compound; system; method; remark; avg. ICOHP (Mo–Mo back bonds, intact), before modification, surface Mo binding 4 added H [eV]; mean ICOHP of the intact Mo–Mo back bonds after modification, for surface Mo bonded to 4 added H [eV]
initially bare Mo(110), after adsorbing 28.6 H per nm²; 0.84 nm² cell; r2SCAN+rVV10; "a rebuilt layer, which a real surface needn't reach; from a provisional projection"; -2.27; -1.84